Computed values

[HSE06] Hf1 P1 Rh1 (space group P31m), neutral antisite rhodium on the phosphorus sublattice (Rh_P) (next to 3 Hf and 6 Rh), 27-atom cell, from the pure elements (remark: doubtful: it includes the strain energy of another functional's geometry): formation energy E_f = 2.16 eV
[LDA] Al1 As1 Ga1 Sb1 (space group Cm), (010) facet, 13.3 Å film: work function Φ = 4.69 eV
[r2SCAN] Co1 Hf1 Ni4 (space group F-43m), neutral antisite cobalt on the hafnium sublattice (Co_Hf), 24-atom cell: average DOS within approximately ±0.4 eV of the Fermi level = 0.905 states/eV per atom, near-EF spin polarization = -51.56 %, net magnetic moment of the simulation cell (spin only) = 14.97 Bohr magnetons, largest local spin magnetic moment μ_spin = 2.143 Bohr magnetons
[PBEsol+DMFT] Co3 Cu3 Ni1 (space group Imm2): largest paramagnetic-state d-shell local moment at long times = 0.901 Bohr magnetons, largest instantaneous d-shell magnetic moment = 1.634 Bohr magnetons, quasiparticle mass enhancement factor m*/mb = 2.293
[PBEsol] Cl6 Hg1 Mn1 Rb2 (space group Fm-3m), (100) facet, 10.8 Å film (remark: not the ground state): net magnetic moment μ = 0.49 Bohr magnetons per atom
[HSE03] MnSbTe, neutral Sb vacancy in a sheet, 36-atom cell (remark: doubtful: this k-mesh is coarse for a metal): work function Φ = 4.53 eV
[rev-vdW-DF2] Hf2 Se4 Ta1 Te2 (space group P3m1), sulfur substitutional on tellurium (S_Te) (next to 3 Hf), 1 in 8: average DOS within approximately ±0.4 eV of the Fermi level = 0.309 states/eV per atom
[PET-OMAD-S (machine-learned potential)] N2 Pt1 (space group Pa-3), hafnium substitutional on platinum (Hf_Pt), 1 in 8: substitution energy = -2.61 eV
[PBEsol] Pt1 S10 Sn4 (space group P-3m1), antimony substitutional on sulfur (Sb_S) (site 3 of 5), 1 in 30 (remark: doubtful: it includes the strain energy of another functional's geometry): substitution energy = 1.85 eV
[PBEsol+D3(BJ)] Cd1 S2 Te3 Zn4 (space group R3m), (11-20) facet, 8.3 Å film: ionization potential (IP) = 5.49 eV
[LDA] Hf2 Se6 Zr1 (space group C2/m), two-dimensional crystal, 1 layer: computed E_gap = 0.41 eV
[DD-r²SCANH] CdI2-type NiO2, gallium substitutional on nickel (Ga_Ni), 1 in 9: computed largest energy gap near the Fermi level = 1.342 eV, computed HOMO-LUMO gap = 0.000 eV, net magnetic moment of the simulation cell (spin only) = 1 Bohr magnetons, largest local spin magnetic moment μ_spin = 0.174 Bohr magnetons
[r²SCAN+rVV10+SOC] Ca4N2BrI (space group R-3m) (remark: doubtful: it includes the strain energy of another functional's geometry): E_form = -1.64 eV/atom
[MACE-MPA-0 (machine-learned potential)] stannite-type Cu2ZnSnS4, molybdenum substitutional on zinc (Mo_Zn), 1 in 5: substitution energy = 1.89 eV
[HSE06] Mg3Cd2BeS3Te3 (space group Cm) (remark: doubtful: it includes the strain energy of another functional's geometry): alloy formation enthalpy from the Cm parent compounds Cd5BeS3Te3 and Mg5BeS3Te3 = 25.96 meV/atom
[PBEsol] Hf1 Li1 Pb1 Rh1 (space group F-43m): onset of the high-absorption region (α ≥ 10/μm) = 1.698 eV, power reflection coefficient at 589 nm = 57.94 %, 589 nm refractive index = 6.571, Im(ñ) at 589 nm = 2.274, 193 nm refractive index = 0.974, Im(ñ) at 193 nm = 2.265
[HSE06] Bi2 Sb1 Te1 (space group R-3m), (11-20) facet, 11.5 Å film: computed E_gap = 0.00 eV
[LDA] R-Nb2O5, phosphorus substitutional on oxygen (P_O) (next to 3 Nb), 1 in 30: net magnetic moment of the simulation cell (spin only) = 1.001 Bohr magnetons, largest local spin magnetic moment μ_spin = 0.344 Bohr magnetons
[r2SCAN] Sr6Pt2Au (space group P-31m), (11-20) surface, 3.7 Å film: mean nearest-neighbour distance = 2.902 Å, distance between the top and bottom atomic planes of the slab = 1.994 Å, shortest interatomic distance d_min = 2.877 Å
[r²SCAN+D3(BJ)] At2 Bi3 Li1 O4 (space group Amm2): directionally averaged hole effective mass (harmonic mean) = 0.568 m_e
[r2SCAN] Li3Hg2In3Se6S2 (space group P1): isotropic aggregate VS = 1.701 km/s, Debye characteristic temperature from elastic data = 191.3 K
[r²SCAN+SOC] LaGa2Si2 (space group P-3m1): E_form = -0.40 eV/atom
[HSE06] Ca3Pd4Al4 (space group I-42m), Ni substituting for Pd, 1 in 12: average DOS within approximately ±0.4 eV of the Fermi level = 0.409 states/eV per atom
[r2SCAN] TiCu2Al (space group Fm-3m), Fe substituting for Ti, 1 in 8: lattice parameter a = 5.967 Å, ⟨dNN⟩ (dopant site, 8-fold coordination) = 2.531 Å, change in average atomic volume = -0.695 %
[LDA] Hf2 Ru1 Si2 (space group P4/mbm), (100) facet, 18.8 Å film (remark: doubtful: it includes the strain energy of another functional's geometry): γ_surf = 2.68 J/m2
[r2SCAN] Ni1 Pd2 Te6 (space group P-31m), (10-10) facet, 17.9 Å film: average DOS within approximately ±0.2 eV of the Fermi level = 0.466 states/eV per atom
[HSE12s] F2 Np1 O2 (space group R-3m): computed E_gap = 4.83 eV
[r²SCAN+D3(BJ)-ATM] YGaAl6N8 (space group P-42m), neutral Cu interstitial, 32-atom cell (remark: doubtful): net magnetic moment of the simulation cell (spin only) = 0.259 Bohr magnetons, largest local spin magnetic moment μ_spin = 0.008 Bohr magnetons
[LDA] Ir1 Mg3 Pt2 Y3 (space group P31m), neutral iridium interstitial (Ir_i), 27-atom cell, from the pure elements (remark: doubtful: it includes the strain energy of another functional's geometry): formation energy E_f = 1.10 eV
[LDA] Bi1 Br1 Mn1 S2 (space group C2/m), neutral vacant manganese site (Va_Mn) (next to 4 Br and 2 S), 30-atom cell (remark: not the ground state): net magnetic moment of the simulation cell (spin only) = 23 Bohr magnetons, largest local spin magnetic moment μ_spin = 4.098 Bohr magnetons
[SevenNet-0 (machine-learned potential)] Be12Mo (space group I4/mmm), neutral Mo vacancy, 52-atom cell, Mo-rich: formation energy E_f = 3.27 eV
[SCAN+rVV10] Pd6BiAs (space group C2/m): average DOS within approximately ±0.4 eV of the Fermi level = 0.589 states/eV per atom